TiWAl₂Sn₂ [Cc] / PET-OMAD-S (machine-learned potential) / E_form: 0.01 eV atom⁻¹
W₄Se₅Te₃ [Pm], neutral W-on-Se antisite defect (site 2 of 5), simulation box of 24 atoms / rVV10 / mean outward displacement of first-shell atoms from the defect site: -0.183 Å / largest displacement of a host atom: 0.235 Å
Na2FeO4 [Cmcm] / r2SCAN meta-GGA / maximum site-projected spin moment: 1.300 Bohr magnetons
wurtzite AlN, (101̄0) surface plane, film thickness 10.7 Å / HSE06@PBE / E_vac − E_VBM: 6.52 eV [expt.: AlN (P63mc): ionisation energy 9.5 eV (air-exposed epitaxial film, unchanged after sputter and anneal, synchrotron ARUPS)]
SnPtS₂Se₂ [P3m1], substitutional P on the Se site (site 1 of 4), 1 of 12 replaced / PBE+D3(BJ) (remark: doubtful) / total spin moment per cell: 0.250 Bohr magnetons / maximum site-projected spin moment: 0.048 Bohr magnetons
LaYO3 [R32], Ba substituting for Y, 1 in 6 / vdW-DF-C09 (remark: doubtful: it includes the strain energy of another functional's geometry) / energy of substitution: 4.03 eV
alpha-SnS [Pnma], (010) surface plane, film thickness 4.0 Å / PET-OMat-S (machine-learned potential) / surface energy σ: 0.21 J m⁻²
Hg₂ZnTe₃ [P1], substitutional Sb on the Te site (site 5 of 6), 1 of 12 replaced / PBE+D3 (remark: doubtful: it includes the strain energy of another functional's geometry) / energy of substitution: 1.03 eV
GaP, (0001) film, about 13 Å thick, with Al for the outermost Ga / revPBE / electron work function: 4.28 eV
InF₃ [R3̄c], neutral vacant F site, simulation box of 32 atoms / revTPSS / calculated largest energy gap near the Fermi level: 3.510 eV / calculated electronic gap between occupied and empty levels: 0.000 eV [expt.: undoped InF3 (R-3c): band gap 8.2 eV]
Na₂NBr [P6̄m2] / revTPSS / N(E) within ~0.4 eV of EF: 0.322 states/eV per atom
Li₃BN₂ [P4₂/mnm], substitutional Ge on the B site, 1 of 4 replaced / DFT (PBEsol) (remark: doubtful) / energy of substitution: 4.22 eV